Calculated properties

According to PBE, C15 MgCu2 has a density of states within about 0.4 eV of the Fermi energy of 0.378 states/eV per atom. At the PBEsol level, AuInTe2 (R3m) shows a density of states within about 0.4 eV of the Fermi energy of 0.217 states/eV per atom. At the r2SCAN+SOC level, a Br-on-S substitution (Br_S) (4-fold site) in Chevrel-phase LaMo6S8 (1 of 16 replaced) (remark: doubtful) shows a density of states within about 0.4 eV of the Fermi energy of 0.180 states/eV per atom. At the r²SCAN level, a neutral Zr-on-Ta antisite defect (Zr_Ta) in ZrTaC2 (R-3m) (cell size N_atoms = 28) shows a density of states within about 0.4 eV of the Fermi energy of 0.253 states/eV per atom. At the rSCAN level, HfZr3C4 (Pm-3m) shows a density of states within about 0.4 eV of the Fermi energy of 0.132 states/eV per atom. According to rSCAN, a Pb-on-In substitution (Pb_In) in InGaTe2 (P4/mmm) (doped with 25% lead) has a density of states within about 0.4 eV of the Fermi energy of 0.402 states/eV per atom. According to rVV10, a neutral vacant Ti site (Va_Ti) in MnTiSe3 (P1) (cell size N_atoms = 30) has a density of states within about 0.4 eV of the Fermi energy of 0.523 states/eV per atom, a spin polarization near EF of -3.03 %, a M_tot per cell of 0.726 Bohr magnetons and a largest local spin magnetic moment μ_spin of 3.601 Bohr magnetons. According to PBEsol, a Zn-on-Al substitution (Zn_Al) (next to 6 Al, 3 Ta and 3 Ti) in Ti5TaAl2C4 (P3m1) (doped with 25% zinc) has a density of states within about 0.4 eV of the Fermi energy of 0.349 states/eV per atom. According to r²SCAN, Ru substituting for Fe in FeCu4Al5 (P4/mmm) (1 in 4) has a density of states within about 0.4 eV of the Fermi energy of 0.241 states/eV per atom. According to PBE, PdPt5Ge3 (Amm2) has a density of states within about 0.4 eV of the Fermi energy of 0.245 states/eV per atom and an alloy formation enthalpy from the P-62m parent compounds Pd2Ge and Pt2Ge of 0.225 meV atom⁻¹. At the r²SCAN level, a Ni-on-Si substitution (Ni_Si) in 3R-CaSi2 ((0001)-oriented, in-plane biaxial strain of -1.2%, 1 of 32 sites doped) shows a density of states within about 0.4 eV of the Fermi energy of 0.221 states/eV per atom. According to PBEsol, Mo2Pt4NiSi5 (Pm) has a density of states within about 0.4 eV of the Fermi energy of 0.463 states/eV per atom. At the PBEsol level, a neutral vacant Hf site (Va_Hf) in Hf2Ta3C5 (Immm) (cell size N_atoms = 30) shows a density of states within about 0.4 eV of the Fermi energy of 0.254 states/eV per atom. According to optB88-vdW, a Cl-on-S substitution (Cl_S) (next to 3 Zr) in ZrWS2Se2 (P3m1) (doped with 12.5% chlorine) (remark: doubtful) has a density of states within about 0.4 eV of the Fermi energy of 0.298 states/eV per atom. According to revTPSS, Hf4Ti4C5 (C2/m) has a density of states within about 0.4 eV of the Fermi energy of 0.460 states/eV per atom. According to r²SCAN, HfZr3N4 (Pmmm) has a density of states within about 0.4 eV of the Fermi energy of 0.304 states/eV per atom. According to PBEsol, TaMo (R-3m) has a density of states within about 0.4 eV of the Fermi energy of 0.745 states/eV per atom. At the r2SCAN+rVV10 level, a Bi-on-Ge substitution (Bi_Ge) in W2GeSi3 (Amm2) (doped with 25% bismuth) shows a density of states within about 0.4 eV of the Fermi energy of 0.163 states/eV per atom. At the PBE level, In3NAsSb (P1) shows a density of states within about 0.4 eV of the Fermi energy of 0.146 states/eV per atom. According to PBEsol, EuTiO3 (I4/mcm) has a density of states within about 0.4 eV of the Fermi energy of 0.860 states/eV per atom, a spin polarization near EF of 70.55 % and a largest local spin magnetic moment μ_spin of 6.453 Bohr magnetons. At the TPSS level, a Zr-on-Nb substitution (Zr_Nb) (8-fold site) in Nb2W2Mo (Cm) (doped with 10% zirconium) shows a density of states within about 0.4 eV of the Fermi energy of 0.588 states/eV per atom. At the PBEsol level, a neutral Zn-on-Pt antisite defect (Zn_Pt) in Pt2ZnAg (P4/mmm) (cell size N_atoms = 32) shows a density of states within about 0.4 eV of the Fermi energy of 0.397 states/eV per atom. According to AM05, a Cu-on-Ni substitution (Cu_Ni) in half-Heusler NiMnSb (F-43m) (doped with 12.5% copper) has a density of states within about 0.4 eV of the Fermi energy of 0.314 states/eV per atom, a M_tot per cell of 33.03 Bohr magnetons and a largest local spin magnetic moment μ_spin of 3.703 Bohr magnetons. According to PBE, Hf4C3N (Pm-3m) (remark: doubtful) has a density of states within about 0.4 eV of the Fermi energy of 0.175 states/eV per atom. According to PBEsol, a Sn-on-Sb substitution (Sn_Sb) in AuSb2 (Pa-3) (doped with 12.5% tin) has a density of states within about 0.4 eV of the Fermi energy of 0.403 states/eV per atom. At the PBE level, a C-on-B substitution (C_B) (site 2 of 2) in TaZnB4 (Pmmm) (doped with 6.25% carbon) shows a density of states within about 0.4 eV of the Fermi energy of 0.186 states/eV per atom. At the LDA level, CaF2-type NiSi2 shows a density of states within about 0.4 eV of the Fermi energy of 0.287 states/eV per atom. At the r2SCAN+D3(BJ) level, a Sb-on-Te substitution (Sb_Te) in Hf2SSe2Te (P3m1) (1 of 4 replaced) (remark: doubtful: the average over energy may be far from the value at the Fermi level itself, and can even change the other way) shows a density of states within about 0.4 eV of the Fermi energy of 0.172 states/eV per atom. At the r2SCAN+rVV10 level, PbSnSe2Te (R3m) shows a density of states within about 0.4 eV of the Fermi energy of 0.391 states/eV per atom. According to vdW-DF-cx, a neutral vacant S site (Va_S) in TaMoS2Se2 (P-6m2) (cell size N_atoms = 24) (remark: doubtful) has a density of states within about 0.4 eV of the Fermi energy of 0.222 states/eV per atom. According to r²SCAN, Ag2BiNbO6 (R3) has a density of states within about 0.4 eV of the Fermi energy of 0.459 states/eV per atom. At the r²SCAN level, Pt5Au3 (I4/mmm) shows a density of states within about 0.4 eV of the Fermi energy of 0.827 states/eV per atom.